DFT results

Task: estimate the r²SCAN+rVV10 result for a surface O atom (bonded to Zn, and to Si of the adsorbate; 1.3 Å above the adsorbate-free surface's top heavy atom) beside the adsorbed product of the step SiH3* → SiH2* + H* (earlier: SiH3(NiPr2) dissociates at its bond to NiPr2) on pristine (101̄0)-oriented slab of wurtzite-phase ZnO (at a coverage of 0.75/nm²) (remark: the product may have lower forms).
Answer: oxygen–zinc bond length 1.93 Å and distance from surface O to the bonded Si atom of the adsorbate 1.59 Å